Computed values

Crystal, Symmetry, System, Theory, Remark, Result
Hf3Ta3Zr2V, R3, -, PBEsol+SOC, -, density of states within about 0.4 eV of the Fermi level 1.304 states/eV per atom; energy of mixing from HfTaZr and HfTaV in the P3m1 structure -21.59 meV/atom
As2 C2 Hf3 V1, No. 156, "neutral Va_Hf (site 1 of 3), 32 atoms per supercell", SCAN+rVV10, -, density of states within about 0.4 eV of the Fermi level 0.460 states/eV per atom
La3 Pt2 Zn4, No. 12, "Ni_Pt, substituted fraction x = 1/6", vdW-DF3-opt2, -, density of states within about 0.4 eV of the Fermi level 0.747 states/eV per atom
Ta3W2N5, Amm2, "neutral N vacancy (site 1 of 5), 50-atom cell", PBEsol, -, density of states within about 0.4 eV of the Fermi level 0.302 states/eV per atom
Pt4 Si1, No. 129, "neutral H_i, 40 atoms per supercell", OFR2, -, density of states within about 0.4 eV of the Fermi level 0.585 states/eV per atom
Fe3 Ti2 Zr1, No. 123, -, optB88-vdW, -, density of states within about 0.4 eV of the Fermi level 0.581 states/eV per atom
N2 V1 W1, No. 156, "neutral Va_W (site 1 of 3), 48 atoms per supercell", mBEEF, -, density of states within about 0.4 eV of the Fermi level 0.381 states/eV per atom
Zr4SnS8, R-3m, "neutral S interstitial, 26-atom cell", r2SCAN, -, density of states within about 0.4 eV of the Fermi level 0.385 states/eV per atom
As2 P3 S1 Sc6, No. 2, "Ti_Sc (next to 1 As, 3 P and 2 S), substituted fraction x = 1/18", r2SCAN, -, density of states within about 0.4 eV of the Fermi level 0.248 states/eV per atom
Sb1 Y1 Zr1, No. 139, -, mBEEF, -, density of states within about 0.4 eV of the Fermi level 0.920 states/eV per atom
Cr2Ti3NbN6, P3m1, "neutral Ti vacancy (site 3 of 3), 48-atom cell", HSE06, -, density of states within about 0.4 eV of the Fermi level 0.204 states/eV per atom; spin polarisation near the Fermi level -21.90 %; net spin moment of the cell 21.51 μB; largest spin moment on one atom 2.589 μB
Ta2 Zr1, No. 194, -, MVS, -, density of states within about 0.4 eV of the Fermi level 1.582 states/eV per atom
Al2 O9 Sr3 Ti1, No. 164, "In_Al, substituted fraction x = 1/6", r²SCAN+D3(BJ)-ATM, -, density of states within about 0.4 eV of the Fermi level 0.591 states/eV per atom
ordered Ba0.75Ca0.25Mg, No. 123, "In_Mg (9-fold site), substituted fraction x = 1/16", PBEsol, -, density of states within about 0.4 eV of the Fermi level 0.905 states/eV per atom
ordered Hf0.25Ti1.75CN, No. 160, "Bi_Ti (site 6 of 7), 14.3% Bi-doped", r2SCAN, doubtful, density of states within about 0.4 eV of the Fermi level 0.187 states/eV per atom
Cr1 Ru3, No. 194, -, WC, -, density of states within about 0.4 eV of the Fermi level 1.081 states/eV per atom
Ca1 O6 Pt1 Ra2, No. 225, -, r²SCAN+SOC, -, density of states within about 0.4 eV of the Fermi level 0.584 states/eV per atom
HfTiNbN3, P3m1, "C substituting for N (next to 3 Hf and 3 Nb), 1 in 27", r²SCAN+rVV10, doubtful: the result may have an error that comes from the set-up or the analysis, density of states within about 0.4 eV of the Fermi level 0.358 states/eV per atom
C1 Ge10 Si1, No. 8, "neutral V_Ge (site 2 of 10), 36 atoms per supercell", MS1, "doubtful: the average over energy may be far from the value at the Fermi level itself, and can even change the other way", density of states within about 0.4 eV of the Fermi level 0.151 states/eV per atom
D019 MoCo3, No. 194, "Y_Mo, substituted fraction x = 1/6", r2SCAN, -, density of states within about 0.4 eV of the Fermi level 0.706 states/eV per atom; spin polarisation near the Fermi level -19.46 %; net spin moment of the cell 8.56 μB; largest spin moment on one atom 0.713 μB
Al4 Co1 Rh2, No. 123, "neutral Co_Rh (site 2 of 2), 28 atoms per supercell", PBEsol, -, density of states within about 0.4 eV of the Fermi level 0.478 states/eV per atom
Rh1 Ru15, No. 38, "neutral V_Ru (site 1 of 11), 48 atoms per supercell", r2SCAN, -, density of states within about 0.4 eV of the Fermi level 0.836 states/eV per atom
Al8 Ca1 Ni4, No. 12, "neutral H_i, 26 atoms per supercell", r2SCAN, -, density of states within about 0.4 eV of the Fermi level 0.296 states/eV per atom
Al5 Ba5 P1, No. 187, "Y_Ba (9-fold site), substituted fraction x = 1/15", BEEF-vdW, -, density of states within about 0.4 eV of the Fermi level 0.450 states/eV per atom
S5 Se3 Ta1 W3, No. 6, "neutral V_W (next to 2 S and 4 Se), 24 atoms per supercell", SOGGA, "doubtful: the average over energy may be far from the value at the Fermi level itself, and can even change the other way", density of states within about 0.4 eV of the Fermi level 0.156 states/eV per atom
Ag5Cu, P-3m1, "Pt substituting for Cu, 1 in 4", r2SCAN, -, density of states within about 0.4 eV of the Fermi level 0.257 states/eV per atom
Cd1 Ni4 Yb1, No. 216, "Fe_Ni, substituted fraction x = 1/16", r2SCAN, doubtful; 4f moments left out, density of states within about 0.4 eV of the Fermi level 0.828 states/eV per atom; net spin moment of the cell 8.076 μB
Y2Ni4CuP3, P-4m2, -, SOGGA, -, density of states within about 0.4 eV of the Fermi level 0.544 states/eV per atom
Ca1 La2 Si2, No. 127, "neutral V_La, 30 atoms per supercell", HSE06, -, density of states within about 0.4 eV of the Fermi level 0.443 states/eV per atom
PtCo2Ir2Al5, Cm, -, r2SCAN, "doubtful: the cells may differ in a second way, such as a distortion that only some of them made, so their differences needn't come from the stated change", density of states within about 0.4 eV of the Fermi level 0.318 states/eV per atom
ordered Ta0.375Nb0.625, No. 123, "neutral V_Ta (site 2 of 2), 32 atoms per supercell", PBEsol, -, density of states within about 0.4 eV of the Fermi level 1.340 states/eV per atom
Ta3Ni2, I4/mmm, "neutral Ta vacancy (13-fold site), 25-atom cell", r²SCAN+SOC, -, density of states within about 0.4 eV of the Fermi level 0.834 states/eV per atom